Simulation summary

Calculations on an In atom (with a share of the trapped electrons; neighbours O at 2.13, 2.15, 2.17 and 2.22 Å; nearest metal Ga at 2.74 Å; 5.53 Å from the defect) at interstitial H (charge -1; as a hydroxyl; nearest metals Ga at 2.5 Å, Ga at 2.7 Å, In at 2.7 Å, Zn at 2.7 Å and Ga at 2.8 Å) in non-crystalline InGaZnO4 with r²SCAN (remark: not checked against measurements; a learned potential made the glass; it may ionize in a larger cell; metals trap two of the electrons, and in HSE06 such forms are almost never as stable as charge +1; includes a lasting rearrangement of the glass; without the cell's charged background, about 0.2 eV higher per unit of positive charge; with the core hole its sign may differ) yield an In 1s binding energy shift in the initial-state approximation, relative to the In mean in the pristine film of 0.03 eV and an initial-state In 1s core-level shift (CLS) from the same atom's binding energy in the pristine structure of 0.22 eV.
With ωB97M-V/SMD//B3LYP-D4, we obtain for the aqueous cleavage of the Si-Si bond of SiHF-Si on an edge of a ten-atom cage cut from silicon and capped with H, as on a (100) face (a cluster model of silicon) by F⁻ (3 further explicit waters, etchant at 1 mol/L, associative path) (remark: this method missed its lab check; no saddle was found, so a constrained structure stands in for it; in ωB97M-V/SMD it lies below a neighboring minimum, so is no barrier from that side) a free energy of the Si–F bond-forming transition state TS1 relative to the isolated reactants at 25 °C of 31.8 kJ/mol.
With r²SCAN+rVV10, we obtain for HfCl4 adsorbed on a full inhibitor layer of ethanol (bound by EtOH → C2H5O* + ½ H2; 6.7 per nm²) on bare W(110) (1.48 nm² cell) (remark: not checked against measurements) a molecular E_ads, negative for exothermic adsorption of -0.42 eV.
Calculations on C14 YOs2 [P63/mmc] (r2SCAN structure) with LAK yield a mean Fermi velocity vF of 3.49 ×10⁵ m/s.